Computed values

Q: What does scalar-relativistic PBE0 give for the Fe–I pair (neutral atoms, isolated) (lowest-energy state found, zero impact parameter, as a function of c.m. collision energy) (remark: not checked against measurements)?
A: The turning-point distance for a collision energy of 1000 eV is 0.621 angstrom and the turning-point distance for a collision energy of 3000 eV is 0.4458 angstrom.

Task: estimate the DFT-HSE06 result for P21/c HfO₂ co-doped with 6.25% Y and 3.12% Ti on the cation sublattice, charge-compensated by vacancies on 1.56% of O sites (zero external stress, random alloy modelled by one Hf₂₉Y₂TiO₆₃ SQS) (remark: not checked against measurements).
Answer: one third of the trace of the optical dielectric tensor 4.23

Task: estimate the ωB97M-V//r2SCAN+rVV10 result for Hf(NMe2)4 adsorbed on a free monolayer of WSe2 (molecular adsorbate, areal density 0.66 nm⁻²) (remark: not checked against measurements).
Answer: adsorption energy, defined as E(adsorbate/surface) − E(surface) − E(free adsorbate) -0.87 eV

Q: What does LAK on r2SCAN geometries give for an O atom (bonded to 2 In and 1 Ga; 2.53 Å from the defect) at interstitial H (charge -1; as H on metal; nearest metals In at 1.8 Å, In at 2.2 Å, Zn at 2.4 Å, In at 2.5 Å and In at 3.1 Å) in amorphous indium gallium zinc oxide with an atomic ratio of In:Ga:Zn = 4:2:3 (remark: such values missed their lab check; a learned potential made the glass; usually not the lowest form at this charge)?
A: The C_Q (e²qQ/h) of ¹⁷O is 4.86 MHz.